DFT results

a-Ba-Nb-La-Si-O (cation ratio Ba:Nb:La:Si = 43:42:8:7)
functional: r²SCAN with HSE06's shift
remark: a learned potential made the glass
calculated Tauc gap energy ET: 4.92 eV
n (λ = 633 nm): 1.898

amorphous gallium-tellurium-selenium (28 at.% Ga, 66 at.% Te and 6 at.% Se)
functional: r²SCAN with HSE06's shift
remark: a learned potential made the glass; this method failed a lab check: Tauc gap, between like materials
calculated Tauc gap energy ET: 0.635 eV

a-La27Al12.9Ba4.4O38.4N17.3
functional: r²SCAN with HSE06's shift
remark: a learned potential made the glass
calculated Tauc gap energy ET: 3.35 eV
n (λ = 633 nm): 2.185

a-(Hf0.92Si0.08)O2
functional: r²SCAN with HSE06's shift
remark: a learned potential made the glass
calculated Tauc gap energy ET: 5.56 eV
n (λ = 633 nm): 2.050